Compound	Space group	Method	Remark	Orientationally averaged effective hole mass (harmonic average) [m_0]
MgPbZn2Te4	Amm2, #38	DFT (PBEsol)	doubtful: the gap is so narrow that the bands may be inverted	0.427